Calculated properties

| formula | system | method | remark | net Ru gain per ALD cycle at a substrate temperature of 100 °C [atoms/nm²] |
|---|---|---|---|---|
| Ru growth on Ru(101̄5) by thermal ALD with alternating pulses of Ru(acac)2(CO)₂ and SiH₄ | doses: 10 Pa for 2 s then 100 Pa for 10 s, with 5 s purges, acac: acetylacetonate | a mean-field microkinetic model on RPBE//rev-vdW-DF2 (worse than guessing on published processes) | this model missed its lab check; every site acts as a step edge in the model; the model has no sink for the precursor's carbon, so any that stays limits growth; saturation is unsure, as dense layers rebuild the surface; no growth of Ru, with solid SiO2 favoured; that may be false, as this functional puts deposition too far uphill | 0.00 |